Simulation summary

1. rutile VO2 (001) surface (P4_2/mnm), 7.1 Å film: PBE mean nearest-neighbour (NN) spacing 1.836 angstrom, slab thickness between the outermost nuclei 5.667 angstrom, shortest interatomic contact 1.771 angstrom
2. orthorhombic Al2Cu (010) surface (Cmcm), 11.7 Å film: PBEsol mean nearest-neighbour (NN) spacing 2.625 angstrom, slab thickness between the outermost nuclei 10.14 angstrom, shortest interatomic contact 2.533 angstrom
3. monoclinic As2Se3 (C2/m), 2D sheet, 2 layers: PBE+D3(BJ) mean nearest-neighbour (NN) spacing 2.530 angstrom, out-of-plane distance between the outermost atoms 12.40 angstrom, average interlayer spacing 6.615 angstrom
4. monoclinic SnGeS2Se2 (C2/m), 2D sheet, 2 layers: r²SCAN+D3(BJ) mean nearest-neighbour (NN) spacing 2.513 angstrom, out-of-plane distance between the outermost atoms 9.323 angstrom, average interlayer spacing 6.152 angstrom
5. tetragonal TaNb2C3 (001) surface (I4/mmm), 13.5 Å film: PBE mean nearest-neighbour (NN) spacing 2.181 angstrom, slab thickness between the outermost nuclei 11.27 angstrom, shortest interatomic contact 2.080 angstrom
6. monoclinic TaWMoS6 (Cm), 2D sheet, 2 layers: PBE+D3(BJ) mean nearest-neighbour (NN) spacing 2.413 angstrom, out-of-plane distance between the outermost atoms 9.092 angstrom, average interlayer spacing 5.926 angstrom
7. Ga2AlSb3 (Imm2), (100) surface, 8.7 Å film: PBEsol mean nearest-neighbour (NN) spacing 2.646 angstrom, slab thickness between the outermost nuclei 7.156 angstrom, shortest interatomic contact 2.629 angstrom
8. CdMnSeTe (R3m), (11-20) surface, 6.5 Å film: PBEsol (remark: not the ground state) mean nearest-neighbour (NN) spacing 2.556 angstrom, slab thickness between the outermost nuclei 5.021 angstrom, shortest interatomic contact 2.454 angstrom
9. LiGaSe2 (I-42d), (110) surface, 6.2 Å film: r²SCAN mean nearest-neighbour (NN) spacing 2.376 angstrom, slab thickness between the outermost nuclei 4.688 angstrom, shortest interatomic contact 2.254 angstrom
10. orthorhombic Si3C2Ge (110) surface (C222_1), 13.6 Å film: PBEsol mean nearest-neighbour (NN) spacing 2.002 angstrom, slab thickness between the outermost nuclei 13.36 angstrom, shortest interatomic contact 1.874 angstrom
11. monoclinic ScVAs2Cl2 (Pm), 2D sheet, 2 layers: PBE+D3(BJ) mean nearest-neighbour (NN) spacing 2.457 angstrom, out-of-plane distance between the outermost atoms 11.33 angstrom, average interlayer spacing 6.861 angstrom
12. monoclinic HfZrSe2Te2 (P2/m), 2D sheet, 1 layer: r²SCAN+D3(BJ) mean nearest-neighbour (NN) spacing 2.745 angstrom, out-of-plane distance between the outermost atoms 3.650 angstrom, lattice parameter a 3.883 angstrom, lattice constant b 6.714 angstrom
13. body-centered cubic Nb (110) surface, 9.2 Å film: PBEsol mean nearest-neighbour (NN) spacing 2.744 angstrom, slab thickness between the outermost nuclei 6.751 angstrom, shortest interatomic contact 2.744 angstrom
14. tetragonal CsFe2As2 (101) surface (I4/mmm), 3.6 Å film: PBEsol mean nearest-neighbour (NN) spacing 2.560 angstrom, slab thickness between the outermost nuclei 2.696 angstrom, shortest interatomic contact 2.298 angstrom
15. rhombohedral Y2Ni2SiTe (11-20) surface (R3m), 8.6 Å film: LDA mean nearest-neighbour (NN) spacing 2.459 angstrom, slab thickness between the outermost nuclei 6.765 angstrom, shortest interatomic contact 2.329 angstrom
16. C40 CrSi2 (P6222), (0001) surface, 4.2 Å film: PBE (remark: doubtful) mean nearest-neighbour (NN) spacing 2.421 angstrom, slab thickness between the outermost nuclei 2.251 angstrom, shortest interatomic contact 2.421 angstrom
17. monoclinic NbReGe4 (100) surface (C2/m), 8.3 Å film: PBEsol mean nearest-neighbour (NN) spacing 2.653 angstrom, slab thickness between the outermost nuclei 6.984 angstrom, shortest interatomic contact 2.606 angstrom
18. tetragonal Sr2HfRuO6 (100) surface (I4/m), 5.6 Å film: PBEsol mean nearest-neighbour (NN) spacing 2.027 angstrom, slab thickness between the outermost nuclei 5.065 angstrom, shortest interatomic contact 1.811 angstrom
19. HfZrO4 (I41/a), (110) surface, 3.6 Å film: PBE mean nearest-neighbour (NN) spacing 1.994 angstrom, slab thickness between the outermost nuclei 1.924 angstrom, shortest interatomic contact 1.992 angstrom
20. 3R-MoSe2, 2D sheet, 3 layers: PBE+D3(BJ) mean nearest-neighbour (NN) spacing 2.529 angstrom, out-of-plane distance between the outermost atoms 16.06 angstrom, average interlayer spacing 6.354 angstrom
21. zinc-blende FeN (F-43m), (110) surface, 9.0 Å film: PBE (remark: doubtful) mean nearest-neighbour (NN) spacing 1.805 angstrom, slab thickness between the outermost nuclei 7.650 angstrom, shortest interatomic contact 1.762 angstrom
22. Ni2AsI, slab model of the (11-20) surface, about 8 Å thick (on the ordered crystal's own axes), with Br for the outermost I: PBE mean nearest-neighbour (NN) spacing 2.371 angstrom, out-of-plane distance between the outermost atoms 7.650 angstrom, substituent–host nearest-neighbor distance in the film 2.383 angstrom
23. CdZnTe2 (R3m), (11-20) surface, 6.8 Å film: PBE mean nearest-neighbour (NN) spacing 2.686 angstrom, slab thickness between the outermost nuclei 5.055 angstrom, shortest interatomic contact 2.619 angstrom
24. hexagonal BN (P-6m2), 2D sheet, 4 layers: rev-vdW-DF2 mean nearest-neighbour (NN) spacing 1.450 angstrom, out-of-plane distance between the outermost atoms 9.839 angstrom, average interlayer spacing 3.280 angstrom
25. monoclinic NiPS3 (C2/m), 2D sheet, 2 layers: PBE+D3(BJ) (remark: not the ground state) mean nearest-neighbour (NN) spacing 2.122 angstrom, out-of-plane distance between the outermost atoms 9.248 angstrom, average interlayer spacing 6.197 angstrom
26. trigonal CoCuSn2 (10-10) surface (P-3m1), 10.3 Å film: PBEsol mean nearest-neighbour (NN) spacing 2.519 angstrom, slab thickness between the outermost nuclei 8.842 angstrom, shortest interatomic contact 2.494 angstrom
27. rhombohedral Tl2ClBr (11-20) surface (R-3m), 9.1 Å film: PBEsol mean nearest-neighbour (NN) spacing 2.986 angstrom, slab thickness between the outermost nuclei 6.966 angstrom, shortest interatomic contact 2.940 angstrom
28. tetragonal Zr2Au (101) surface (I4/mmm), 6.3 Å film: PBEsol mean nearest-neighbour (NN) spacing 2.945 angstrom, slab thickness between the outermost nuclei 4.736 angstrom, shortest interatomic contact 2.936 angstrom
29. wurtzite InN (P63mc), (11-20) surface, 7.1 Å film: PBEsol mean nearest-neighbour (NN) spacing 2.096 angstrom, slab thickness between the outermost nuclei 5.396 angstrom, shortest interatomic contact 2.060 angstrom
30. NiTe2, (10-10) film, about 10 Å thick, with I for the outermost Te: PBEsol mean nearest-neighbour (NN) spacing 2.540 angstrom, out-of-plane distance between the outermost atoms 9.223 angstrom
31. rutile (TiO2), (100) facet, 11.5 Å film: PBEsol mean nearest-neighbour (NN) spacing 1.874 angstrom, slab thickness between the outermost nuclei 11.09 angstrom, shortest interatomic contact 1.835 angstrom
32. cubic PdSe2 (100) surface, 6.2 Å film: PBE mean nearest-neighbour (NN) spacing 2.490 angstrom, slab thickness between the outermost nuclei 4.835 angstrom, shortest interatomic contact 2.460 angstrom